DFT results

When a Ga atom (bonded to 4 O; 3.14 Å from the defect) at an O vacancy holding two H (charge +2; as one H on metal and a hydroxyl; the missing O was bonded to 1 In and 2 Ga; nearest metals Ga at 1.7 Å, In at 2.2 Å, Ga at 2.5 Å, Zn at 3.0 Å and Ga at 3.5 Å) in low-density amorphous structure of InGaZnO4 at 5.53 grams per cubic centimetre is calculated with r2SCAN meta-GGA (remark: such values missed their lab check; a learned potential made the glass), the ⁷¹Ga NMR quadrupolar coupling parameter C_Q is -13.0 MHz and the asymmetry parameter η of the electric field gradient tensor is 0.54.